We ran r2SCAN meta-GGA on ZnGaAlS4 in I-4 (at 300 K) and found that its phonon thermal conductivity is 13 W/(m K), its monoisotopic lattice thermal conductivity is 14 W/(m K), its phonon thermal conductivity for a grain size of 100 nm is 5.3 W/(m K), its lattice thermal diffusivity (D_lat) is 7.6 mm²/s, its isochoric volumetric heat capacity is 1.73 MJ/(m³ K) and its specific-heat-weighted anharmonic phonon linewidth in percent of frequency is 0.82.

We ran r2SCAN+rVV10 on Ga5P3Te3 in Pmm2 (at 600 K) and found that its κL,a is 5.4 W/(m K), its phonon thermal conductivity along b is 2.4 W/(m K) and its κL along c is 2.5 W/(m K).